| Compound | Symmetry | System | Functional | Remark | Result |
|---|---|---|---|---|---|
| Mo | Im-3m | Si-H pair (Si on Mo's site and interstitial H), 108-site supercell, 2.89 Å apart, sharing 2 host neighbours, H beside 4 Mo | PBEsol on rescaled r2SCAN geometries | not checked against measurements | binding energy (positive if they attract) 0.043 eV |
| Ni | - | S substitutional (SNi) | RPBE | this method missed its lab check | relaxation volume 2.3 Å³; slope of the formation energy with tensile biaxial strain in the (111) plane -37 meV/%; slope of the formation energy with tensile strain under uniaxial stress along [100] (minimum over orientations) -18 meV/%; slope of the formation energy with tensile strain under uniaxial stress along [100] (maximum over orientations) -2 meV/% |
| additional germanium atom in the amorphous TiO<sub>2</sub> matrix | - | average of the lowest-energy sites of the cells | HSE06 on r2SCAN geometries | not checked against measurements; a learned potential made the glass; a charge between them is left out, as it didn't stay on the guest | transition level above valence band (+4/+2) 3.17 eV |
| a-MgSiO<sub>3</sub> | - | one He atom, solute at rest in its lowest-energy site in one amorphous cell, centred 2.64 Å from the nearest atom of the solute-free host, minimum solute–host separation r(He–O) = 2.67 Å | r2SCAN+rVV10 | a learned potential made the glass | Bader charge of He -0.02 e; largest displacement of an atom of the glass 0.03 Å; strain energy of the glass 0.00 eV |
| the reaction CH3CHCH2* → CH2CHCH2* + H* on Ir(211) precovered with 7.3 CO per nm² | - | 1.09 nm² cell | r2SCAN+rVV10//rev-vdW-DF2 | the same calculation in rev-vdW-DF2 missed its lab check on clean surfaces' barriers; the layer rearranges into a higher form than its reference, and a lower one may exist; the layer rearranges into a lower form than its reference; the layer has a lower arrangement that the search missed; the barrier may be too high, as the path starts above the reactants' lowest state | reverse activation barrier from the separately adsorbed products 0.75 eV |
| O vacancy with added F near the amorphous La<sub>2</sub>O<sub>3</sub>/amorphous SiO<sub>2</sub> interface | - | a-La<sub>2</sub>O<sub>3</sub> side of interface 1, d = 3.1 Å | DFT-HSE06 | one site in one model; this method missed its lab check | isotropic La-139 hyperfine coupling of the atom with the most spin (charge state 0) 154.8 MHz |
| amorphous indium-zinc oxide (2:1 In:Zn) | - | O atom (neighbours Zn at 1.89 Å (which has 4 O), In at 2.12 Å (5 O), Zn at 2.13 Å (5 O), In at 2.32 Å (6 O)), defect-free, melt-quenched sample 7, broadened by 1 eV, energy scale aligned to the experimental peak of ZnO | LAK with a full core hole on r2SCAN geometries | not checked against measurements; a learned potential made the glass | peak cross-section of the O K-edge absorption (1st of 3 peaks) 1.17 Mb; peak cross-section of the O K-edge absorption (2nd of 3 peaks) 0.89 Mb; peak cross-section of the O K-edge absorption (3rd of 3 peaks) 0.40 Mb |
| pristine Ta(110) | - | C atom (in C2H6Ga; bonded to 3 H and Ga, and to Ta of the surface) of the adsorbed product of the step GaMe3 → GaMe2* + Me*, surface coverage 0.81 nm⁻² | r2SCAN+rVV10 | the product may have lower forms | shortest bond length C-H 1.09 Å; longest bond length C-H 1.13 Å; bond length C-Ga 2.11 Å; bond length C-Ta (to the surface) 2.42 Å; height above the adsorbate-free surface's top heavy atom 2.7 Å |
| Si<sub>0.5</sub>Ge<sub>0.5</sub>(100)-(2×1):Cl with one Cl per dimer atom | - | surface Si atom (bonded to 3 Ge, and to F of the adsorbate; 3.3 Å below the adsorbate-free surface's top heavy atom) beside reacted ClF3 (split into Cl (on Si) and 3 × F (on Si)), surface coverage 0.82 nm⁻² | r2SCAN+rVV10 | one random arrangement of the alloy; other products may be lower | shortest bond length Si-Ge 2.35 Å; longest bond length Si-Ge 2.40 Å; bond length Si-F (to the adsorbate) 1.61 Å |
| oxidation by aqueous HO<sub>2</sub>⁻ of the Si–H bond in silicon modeled as a Si(SiH<sub>3</sub>)<sub>3</sub>–H cluster | - | +1 explicit H2O, [etchant] = 1 M, multi-step oxidation mechanism | ωB97M-V/SMD//B3LYP-D4 | this method missed its lab check; with so few waters the separated reactants lie too high, so the etchant seems too reactive | electronic energy of the reactant complex relative to the separated reactants -26.5 kJ/mol; electronic energy of the first transition state relative to the separated reactants (Si-O forms) -28.2 kJ/mol; electronic energy of the intermediate relative to the separated reactants (adduct) -41.4 kJ/mol; electronic energy of the product complex relative to the separated reactants -460.6 kJ/mol |
| gas-phase dissociative electron attachment e⁻ + Sc(NH2)(NEtMe)2 → Sc(NH2)(NEtMe)⁻ + NEtMe | - | - | B2GP-PLYP-D3(BJ)//ωB97X-D3(BJ) | not checked against measurements | thermochemical threshold energy at 0 K 3.21 eV |
| CH<sub>3</sub>CHI on CH<sub>2</sub>CHCH<sub>2</sub>-precovered Rh(111) (3.0 CH<sub>2</sub>CHCH<sub>2</sub>/nm²) | - | slab cell with a surface area of 1.01 nm² | rev-vdW-DF2 | the layer rearranges into a higher form than its reference, and a lower one may exist; an adsorbed state may be short-lived | shortest bond from adsorbate C to surface Rh 2.01 Å; shortest bond from adsorbate I to surface Rh 2.65 Å; C-H bond length within the adsorbate 1.10 Å; C-C bond length within the adsorbate 1.51 Å; C-I bond length within the adsorbate 2.27 Å |